DFT results

Calculations on omega-Ti (at 4 GPa) with MEAM (force field) yield a lowest optical phonon at the zone centre (negative if imaginary) of 68.85 cm⁻¹.
Calculations on GeC [R-3m] with GFN1-xTB (tight binding) yield a lowest optical phonon at the zone centre (negative if imaginary) of 129.6 cm⁻¹.
Calculations on TbY2O4Cl [P4/mmm] with SevenNet-0 (machine-learned potential) yield a lowest optical phonon at the zone centre (negative if imaginary) of -74.44 cm⁻¹.
In experiments on unstrained KNbO3 (Amm2), the electronic permittivity is 4.69 and the refractive index is 2.21 (single crystal). Calculations on tetragonal perovskite KNbO3 (-0.75% uniaxial strain along [110]) with r2SCAN+D3(BJ)-ATM yield a lowest optical phonon at the zone centre (negative if imaginary) of -96.69 cm⁻¹, a mean electronic relative permittivity of 5.086 and a long-wavelength refractive index (mean over directions) of 2.255.